DFT results

crystal; symmetry; system; theory; remark; result
one additional F atom incorporated in an amorphous Ru80P20 matrix; -; averaged over cells, tunneling neglected; RPBE + harmonic transition-state theory on rescaled r2SCAN geometries and vibrations; "not checked against measurements; a most stable site has a host atom moved to another place, and a lower one may have been missed; leaves out a cell with no converged saddle; for H in metallic glasses such barriers are mostly above the measured ones; a learned potential made the glass; may be off by several orders of magnitude"; "log10 of the diffusion coefficient in m²/s at 25 °C -38.5; log10 of the diffusion coefficient in m²/s at 100 °C -32.2; log10 of the diffusion coefficient in m²/s at 400 °C -21.0"
Nb; Im-3m; B migration by the interstitial mechanism; r2SCAN + harmonic transition-state theory; this method missed its lab check on diffusivities; "log10 of the diffusion coefficient in m²/s at 100 °C -18.1; log10 of the diffusion coefficient in m²/s at 400 °C -13.0; log10 of the diffusion coefficient in m²/s at 800 °C -10.6; activation energy for diffusion from the Arrhenius slope at 400 °C 0.86 eV; log10 D0 (D0 in m²/s, T = 400 °C) -6.6"
gold (Au); #225; B_i diffusion; RPBE + harmonic transition-state theory on rescaled r2SCAN geometries and vibrations; the same calculation in r2SCAN missed its lab check on diffusivities; "log10 of the diffusion coefficient in m²/s at 100 °C -14.6; log10 of the diffusion coefficient in m²/s at 400 °C -10.8; log10 of the diffusion coefficient in m²/s at 800 °C -9.1; activation energy for diffusion from the Arrhenius slope at 400 °C 0.63 eV; log10 D0 (D0 in m²/s, T = 400 °C) -6.1"
tantalum nitride (TaN); #189; P_i diffusion, P on the N site with that atom kicked out in the ground state, along the fastest diffusion direction, [001]; PBEsol + harmonic transition-state theory on rescaled r2SCAN geometries and vibrations; "not checked against measurements; the small cell strains the interstitial, raising its energy; the small cell strains the saddle, raising its energy; one saddle of the network is mostly a move of host atoms, with an assumed prefactor; a lower path may have been missed; most of the impurity would be trapped at vacancies, so a measured diffusivity would be lower"; "log10 of the diffusion coefficient in m²/s at 100 °C -70.2; log10 of the diffusion coefficient in m²/s at 400 °C -42.2; log10 of the diffusion coefficient in m²/s at 800 °C -29.2; activation energy for diffusion from the Arrhenius slope at 400 °C 4.65 eV; log10 D0 (D0 in m²/s, T = 400 °C) -7.3"